Ru (ruthenium metal) [P6<sub>3</sub>/mmc], free-standing (0001) nanofilm (thickness 1.07 nm), slab of 5 atomic layers, ordered F adlayer (7.9 atoms/nm²) on the top surface by r2SCAN => height of F above the film's highest atom 1.64 Å, shortest distance from adsorbed F to Ru 2.12 Å
Ir (iridium) [Fm-3m], free-standing (110) nanofilm (thickness 0.68 nm), slab of 5 atomic layers, ordered F adlayer (9.5 atoms/nm²) on the top surface by r2SCAN (remark: magnetic here, unlike the bulk, perhaps spuriously) => height of F above the film's highest atom 1.69 Å, shortest distance from adsorbed F to Ir 1.90 Å
Cu (copper) [Fm-3m], free-standing (110) nanofilm (thickness 0.76 nm), slab of 6 atomic layers, ordered F adlayer (5.5 atoms/nm²) on the top surface by r2SCAN => height of F above the film's highest atom 1.43 Å, shortest distance from adsorbed F to Cu 1.92 Å
CoSi<sub>2</sub> (cobalt disilicide) [Fm-3m], free-standing (110) nanofilm (thickness 1.13 nm), slab of 6 atomic layers, ordered F adlayer (5 atoms/nm²) on the top surface by r2SCAN => height of F above the film's highest atom 1.52 Å, shortest distance from adsorbed F to Si 1.64 Å